When a free-standing (110) slab of tetragonal (P42/nmc) ZrO2 with 2 cation layers (3.6 × 3.6 × 5.2 Å cell setting, bare surfaces, lateral lattice parameters relaxed under symmetry constraints, areas from the unrelaxed slab) is calculated with LDA on r2SCAN+rVV10 geometries (remark: not checked against measurements), the parent bulk phase energy with the monoclinic (P21/c) bulk set to zero is 54.7 meV per cation.